Al at the Mo(110)/TaN(0001) coincidence interface with Ta-terminated WC-type TaN, substituting on the most compressed Mo site, one solute atom per 1.05 nm², matched at 15:14 surface cells, rotated by 0.4°, TaN strained by 1.4% and -0.7% | r2SCAN (remark: not checked against measurements; an idealized interface, with no sites tried inside the TaN) | solute segregation energy, referenced to a substitutional site in bulk Mo (negative values favour segregation) 0.18 eV
Mo3Si (trimolybdenum silicide) (Pm-3n, no. 223), hydrogen at an interstitial site, additional low-energy H_i geometry, neighbours Si ×1 and Mo ×3, nearest pristine-lattice Si site at 1.63 Å | r2SCAN (remark: not checked against measurements) | E − E_ref (no ZPE, ref. = most stable site in r2SCAN, with H adjacent to 4 Mo) 0.20 eV
argutite (germanium oxide), arsenic–vacancy complex (As(Ge)–V(Ge)), lowest-energy configuration for each charge state | HSE06 (remark: the supercell may bias an open shell's anisotropy; not checked against measurements) | shift of the defect formation energy on -1.5% hydrostatic volume change, q = -2, Fermi level pinned at the valence band maximum 103 meV | shift of the defect formation energy on +1.5% hydrostatic volume change, q = -2, Fermi level pinned at the valence band maximum -119 meV | change in defect formation energy at -2% biaxial strain in the (001) plane for charge state -2, with the Fermi level at the VBM 292 meV | change in defect formation energy at +2% biaxial strain in the (001) plane for charge state -2, with the Fermi level at the VBM -349 meV | strain-induced shift in formation energy for the lowest-energy defect orientation, uniaxial stress along [100], -1% strain, q = -2, E_F = E_VBM 43 meV | strain-induced shift in formation energy for the lowest-energy defect orientation, uniaxial stress along [100], +1% strain, q = -2, E_F = E_VBM -47 meV
gaseous Nb(OH)2, name: dihydroxoniobium | ωB97M-V//ωB97X-D3(BJ) | spin multiplicity of the lowest electronic state 4
the gas-phase dissociative ionization e⁻ + Nb(NtBu)(NEt2)3 → Nb(NtBu)(NEt2)2 + NEt2⁺ (rearranged) + 2 e⁻ | PBE0-D3(BJ)//ωB97X-D3(BJ) (remark: not checked against measurements) | reaction threshold energy from thermochemistry at 0 K 8.64 eV
COS/Ir(111), clean surface, coverage 0.98 per nm², reacted: split into CO (on Ir) and S (on Ir), 1 S-C bond opened | rev-vdW-DF2 (remark: the same calculation in r2SCAN+rVV10 missed its lab check; other products may be lower) | reactive chemisorption energy, gas-phase reference (negative = exothermic) -3.74 eV
amorphous In-Ga-Zn oxide (In:Ga:Zn = 1:1:4), O atom (bonded to 1 In, 1 Ga and 1 Zn; 3.02 Å from the defect) at an O vacancy holding one H (charge +1; as H on metal; the missing O was bonded to 2 Ga and 1 Zn; nearest metals Zn at 1.9 Å, Ga at 1.9 Å, Ga at 1.9 Å, Ga at 3.2 Å and Ga at 3.4 Å) | LAK on r2SCAN geometries (remark: such values missed their lab check; a learned potential made the glass) | C_Q(¹⁷O) -4.04 MHz
amorphous In-Ga-Zn oxide (In:Ga:Zn = 2:2:1), Ga atom (bonded to 4 O at 1.81 to 1.88 Å) (the lower in coupling of 2 such), defect-free, quenched sample 6 | r2SCAN with semicore states (remark: such values missed their lab check; a learned potential made the glass) | nuclear quadrupole coupling constant C_Q of ⁷¹Ga -18.5 MHz
the first transition state in the aqueous cleavage of the Si-C bond of SiF3-CH3 (a cluster model of a low-k organosilicate) by OH⁻, 6 further explicit waters, etchant at 1 mol/L, associative path; at this point: Si-O forms and H transfer | B3LYP-D4/C-PCM | silicon–carbon separation along the bond to the leaving group 1.815 Å | magnitude of the imaginary frequency ν‡ 39 cm-1 | internuclear distance of the nascent Si–O bond 3.223 Å | angle between the forming bond and the leaving-group bond 79 °
wurtzite Al0.67Sc0.33N with Mg on 2.08% of the cation sites and Ti on 2.08% of the cation sites, stress-free, one quasi-random Al30Sc16TiMgN48 cell, single domain | r2SCAN (remark: not checked against measurements) | stiffness coefficient C11 306 GPa | stiffness coefficient C12 147 GPa | stiffness coefficient C13 131 GPa | stiffness coefficient C33 202 GPa | stiffness coefficient C44 102 GPa
Se solute occupying a host-atom site in the Σ5 (310)/[001] symmetric tilt GB of fcc Cu, one Se per 0.20 nm² of grain boundary, 0 K tensile test along the boundary normal without Poisson contraction, 40-site bicrystal, smallest width 3.6 Å, boundary separation 12 Å, strain referenced to the pristine bicrystal length, tensile positive | RPBE | tensile stress at 0% strain -3.2 GPa | tensile stress at 3% strain 1.2 GPa | tensile stress at 6% strain 4.7 GPa | tensile stress at 9% strain 7.2 GPa | tensile stress at 12% strain 8.2 GPa
amorphous SiO2 surface bearing 4.1 OH groups per nm², inhibitor layer of (tert-butyl)(dimethylamino)dimethylsilane (bound by SiMe2(tBu)(NMe2) + H* → SiC6H15* + C2H7N), 1.45 nm² periodic slab, molecular surface concentration 0.7 nm⁻² | r2SCAN+rVV10 (remark: one patch of a glass that a learned potential made; the slab has a lower form) | mean d(Si-O) of the bonds to the surface 1.65 Å | mean Bader charge summed over the atoms of a molecule's largest adsorbed fragment 0.90 e | change in cell dipole moment relative to the uninhibited surface, positive with the positive end outward 0.18 e Å
Si-rich hydrogenated amorphous silicon nitride (a-SiN:H, 13 at.% H, Si52N56H16 supercell), reaction Si-N + HF → Si-F + H-N of one molecule with one Si-N bond, single typical site: bond length 1.75 Å, Si under attack with 4 N neighbors, departing N with 3 Si neighbors and angles to the bond of 118° and 127° | r2SCAN+rVV10 (remark: the glass is a bond-switching model; the attacked bond doesn't fully break; a higher saddle may lie on the way) | change in zero-point energy from the isolated gas molecule and empty glass to the transition state 0.06 eV
Pt (platinum) (Fm-3m, no. 225), molybdenum replacing platinum at the intrinsic stacking fault on the (111) plane | r2SCAN | Bader charge of Mo at the site nearest the fault plane 1.36 e | nearest-neighbour distance of Mo at the site closest to the fault plane 2.746 Å | Q_Bader(Mo), far from the fault 1.37 e | Mo nearest-neighbour distance far from the fault plane 2.736 Å | relaxation volume Ω_rel in the bulk-like region distant from the fault -0.4 Å³
amorphous oxide of In and Zn in the atomic ratio 1:3, Zn atom (bonded to 4 O; 3.39 Å from the defect) at an O vacancy (charge +2; the missing O was bonded to 2 In and 1 Zn; nearest metals In at 2.3 Å, Zn at 2.3 Å, In at 2.7 Å, Zn at 2.8 Å and Zn at 2.9 Å) | HSE06 on r2SCAN geometries (remark: such values missed their lab check; a learned potential made the glass) | QCC C_Q for Zn-67 46.2 MHz
otherwise adsorbate-free Si(001)(2×1), band of the bend of SiH bonded to three Si (2 modes per cell) at the reacting site after the step SiH2* → SiH* + H* (bridging neighbouring atoms of two dimers in one row (Si and Ge)), in-plane cell area of 2.4 nm² | rev-vdW-DF2 (remark: not checked against measurements; the product may have lower forms) | IR intensity per cell with the field normal to the surface 0.1 km/mol
3C-SiC (F-43m), vacancy of Si, net spin 2 μB at charge 0 and 3 μB at charge -1, in a metastable form at charge 0 | r2SCAN (remark: may be a broken-symmetry spin state; such energies were too low in their lab check) | vertical optical emission energy, conduction band to defect, charge 0 before capture 0.59 eV | vertical optical transition energy for electron ionization at q = -1 1.01 eV | E_em for hole capture at q = -1 (vertical, if radiative) 0.71 eV | vertical optical transition energy for hole ionization at q = 0 1.13 eV
gaseous AlH2(NMe2), name: (dimethylamido)dihydridoaluminium | binary-encounter-Bethe (BEB) theory on Hartree-Fock orbitals with an ωB97M-V threshold (remark: not checked against measurements) | maximum total electron ionization cross section σ_max 11.6 Å² | electron kinetic energy at the ionisation cross-section peak (E_peak) 70 eV
reaction MoCp(CO)2(NO)* → Mo(CO)2(NO)* + (Cp)* on Mo(110) | rev-vdW-DF2 (remark: this method puts whole depositions too far uphill) | ΔE_rxn (species adsorbed separately) 0.20 eV
low-density amorphous InGaZnO4 (4.75 g/cm³), In atom (with a share of the trapped electrons; neighbours O at 2.13, 2.16, 2.16 and 2.20 Å; nearest metal In at 2.84 Å; 1.89 Å from the defect) at an O vacancy holding one H (charge -1; as H on metal; the missing O was bonded to 3 In; nearest metals In at 1.6 Å, In at 1.9 Å, In at 2.1 Å, Zn at 3.0 Å and Zn at 3.3 Å) | r2SCAN (remark: a learned potential made the glass; it may ionize in a larger cell; metals trap two of the electrons, and in HSE06 such forms are almost never as stable as charge +1) | increase in s-electron count within the atomic sphere relative to the same atom without the defect 0.08
splitting of the Ge–Ge bond of the SiGe model cluster Ge(SiH3)2(OH)-GeH3 with water as both reactant and solvent, microsolvated by 3 additional waters, in pure water, direct adduct-free channel, not the lowest channel located | ωB97M-V/SMD//B3LYP-D4 (remark: this method missed its lab check; the vibrations don't confirm a saddle; ωB97M-V's barriers for Ge and SiGe are far above those from measured etch rates) | effective activation Gibbs energy at 25 °C (maximum rise above the lowest preceding minimum, reactants included) 145.3 kJ mol⁻¹
trivalent Si center back-bonded to two Si atoms and one O atom near the Si(001)/SiO2 interface, 1.2 Å into the Si from interface 1, total charge 0, reaction: Si• + NH3 → Si-NH2 + H | HSE06 (remark: one path at one site in one model; the released atom ends up bonded, not free; an end point may not be fully relaxed; the path dips below its end; not checked against measurements) | ΔE_rxn -0.19 eV
gas-phase reaction TeH(NEt2) → TeH(NHEt) + C2H4 | ωB97M(2)//PBE0-D3(BJ) (remark: not checked against measurements) | single-step barrier height in enthalpy at 298 K 268.6 kJ mol⁻¹
β-Si3N4(0001) with surface group densities of 6.0 nm⁻² for NH2 and 6.0 nm⁻² for NH, etch step (*N)SnF3 + H2O(g) → *NH + SnF3(OH)(g) (H2O breaking the last Sn-N back bond; once the site has reacted with 2 HF; Sn in place of the reacting Si atom; the site also has a dative bond to *NH; the site also has a dative bond to *NH2), simulation cell of 1.50 nm² | transition-state theory on RPBE//r2SCAN+rVV10 (remark: r2SCAN+rVV10 missed its lab check on barriers; the products lie above the transition state) | log10(r/s⁻¹) for barrier crossing per vacant site from the gas at 1 Torr and 25 °C -16.2 | log10(r/s⁻¹) for barrier crossing per vacant site from the gas at 1 Torr and 250 °C -8.4 | log10(r/s⁻¹) for barrier crossing per vacant site from the gas at 1 Torr and 600 °C -4.0 | log₁₀ of the surface reaction rate constant k (s⁻¹) from the adsorbed state at 25 °C -8.5
wurtzite aluminum nitride, nitrogen-site oxygen, charge 0, spin 1/2, about Cs symmetry, nucleus: Al with 3 N at 1.86 to 1.87 Å and 1 O at 1.87 Å, 3.2 Å from the atom with the most spin | HSE06 (remark: this charge is never the stable one) | aluminum-27 nuclear quadrupole coupling eQV_zz/h 11.5 MHz | nuclear quadrupole coupling asymmetry η 0.15 | site spin magnetisation (Voronoi-cell integration) 0.010 electrons | N_s↑ − N_s↓ in the atom's PAW sphere 0.002 electrons | p contribution to the site's PAW-sphere spin magnetisation 0.003 electrons
clean (10-10) surface of ruthenium, surface Ru atom (bonded to 10 Ru; 0.7 Å below the surface's top heavy atom; one of 8 alike) | r2SCAN+rVV10 | minimum Ru–Ru bond length 2.60 Å | longest Ru–Ru bond length 2.70 Å
the product complex of the gas-phase ligand exchange ZrF4 + AlH3 → ZrHF3 + AlH2F, singlet | ωB97X-D3(BJ) | interatomic distance R(Zr-F) for the bond cleaved during the reaction 2.16 Å | Mayer bond order of the reaction's scissile Zr–F bond 0.36 | interatomic distance R(Al-H) for the bond cleaved during the reaction 4.04 Å | Mayer bond order of the reaction's scissile Al–H bond 0.00 | r_Zr–H (bond formed during the reaction) 1.83 Å | zirconium-hydrogen bond order from Mayer analysis for the bond that the reaction forms 0.98
CH3CCH* on Al-terminated Al3Ti(110) | rev-vdW-DF2 | zero-point energy change on adsorption (ΔZPE) 0.04 eV | net Bader charge of the adsorbate -2.40 e | ΔΦ upon adsorption (1 adsorbate per 1.4 nm²) -0.25 eV | highest harmonic wavenumber of the adsorbate 2967 cm-1
gaseous MoF2Cl2, name: dichlorodifluoromolybdenum | ωB97X-D3(BJ) | zero-point energy 0.180 eV | lowest normal-mode frequency (harmonic) 100 cm-1 | highest harmonic vibrational frequency 705 cm-1
InCl(H2O)5²⁺ (aq), oct., spin mult. 1 | ωB97M-V/SMD//B3LYP-D4 with no outer waters | IAO partial charge of In 1.57 e | partial charge of the coordinated chlorine atom in the intrinsic atomic orbital basis -0.50 e | average IAO charge per water ligand 0.19 e | most positive H atomic charge (IAO) 0.447 e
diamond-cubic Ge (Fd-3m), S on Ge's site | HSE06 (remark: a charge may not be stable; this method missed its lab check) | highest stable charge state 2 e
polar orthorhombic (Pca21) HfO2 with Mg on 6.25% of the cation sites and compensating vacancies on 3.12% of the O sites, (111) film, +2% epitaxial strain, one Hf30Mg2O62 SQS supercell | LDA (remark: not checked against measurements) | a-axis length 5.201 Å | lattice parameter b 5.024 Å | c-axis lattice constant 5.026 Å